{"compound": "NbTe₄W", "space_group": "No. 8", "method": "rVV10", "DOS near EF (about ±0.2 eV) [states/eV per atom]": 0.441, "shear modulus (VRH average) [GPa]": 21.99, "Young's modulus E in the Hill approximation [GPa]": 57.06, "Voigt-Reuss-Hill Poisson ratio ν_VRH": 0.297}
{"compound": "IrGaGe", "space_group": "F-43m", "system": "on the lattice of CoGaGe", "method": "SCAN", "DOS near EF (about ±0.2 eV) [states/eV per atom]": 0.431, "average Fermi velocity [10⁵ m/s]": 8.874}
{"compound": "RuCo3", "space_group": "R-3m", "method": "HISS", "DOS near EF (about ±0.2 eV) [states/eV per atom]": 0.396, "near-EF spin polarization [%]": -41.16, "largest on-site spin moment [μ_B]": 2.082}
{"compound": "PtCu2", "space_group": "C2/m", "method": "hybrid DFT (HSE06)", "DOS near EF (about ±0.2 eV) [states/eV per atom]": 0.258}
{"compound": "L12 MnPd₃", "method": "revTPSS", "DOS near EF (about ±0.2 eV) [states/eV per atom]": 0.919, "average Fermi velocity [10⁵ m/s]": 3.454, "near-EF spin polarization [%]": -12.83, "largest on-site spin moment [μ_B]": 3.877, "experiment": "MnPd3 (phase not stated): ordered moment = 4 μB (for Mn, neutron diffraction)"}
{"compound": "LaNiO₃", "space_group": "No. 74", "method": "AM05", "DOS near EF (about ±0.2 eV) [states/eV per atom]": 0.388}
{"compound": "Br₆Li₂Mo", "space_group": "No. 148", "method": "DFT (PBEsol)", "DOS near EF (about ±0.2 eV) [states/eV per atom]": 0.569, "near-EF spin polarization [%]": 100, "largest on-site spin moment [μ_B]": 2.012}
{"compound": "Sb₂Sn₃", "space_group": "No. 164", "method": "hybrid DFT (HSE06)", "DOS near EF (about ±0.2 eV) [states/eV per atom]": 0.441}
{"compound": "L10 IrV", "space_group": "No. 123", "system": "biaxial ε∥ = -0.5%, (100) plane", "method": "DFT (PBEsol)", "DOS near EF (about ±0.2 eV) [states/eV per atom]": 1.065, "average Fermi velocity [10⁵ m/s]": 4.537, "strain energy Es [meV/atom]": 1.214, "average in-plane stress (σxx + σyy)/2 (tensile > 0) [GPa]": -3.062}
{"compound": "AuInNi₂Sn₂", "space_group": "No. 115", "system": "at the lattice parameters of Cu₂InAuSn₂", "method": "BLYP", "DOS near EF (about ±0.2 eV) [states/eV per atom]": 0.688}
{"compound": "Mo₃SSe₃Te₂", "space_group": "No. 156", "system": "at the lattice parameters of Zr₃SSe₃Te₂", "method": "r2SCAN+SOC", "remark": "doubtful: the run may have ended in a false, metastable or unconverged electronic or spin state", "DOS near EF (about ±0.2 eV) [states/eV per atom]": 0.789, "largest on-site spin moment [μ_B]": 0.196, "maximum absolute local orbital moment [μ_B]": 0.028}
{"compound": "Ag₅Sn", "space_group": "No. 189", "system": "(0001) in-plane biaxial strain of +2%, no out-of-plane cell relaxation", "method": "r2SCAN+D3(BJ)", "DOS near EF (about ±0.2 eV) [states/eV per atom]": 0.318, "average in-plane stress (σxx + σyy)/2 (tensile > 0) [GPa]": 4.190}